{"compound": "CuZnS2", "space_group": "R3m", "method": "r²SCAN", "ρ_calc [g/cm3]": 4.37, "decomposition energy ΔE_d (compound minus competing phases) [meV/atom]": 35, "cohesion energy [eV per atom]": 3.42, "density of states at the Fermi level [per eV per atom]": 0.46}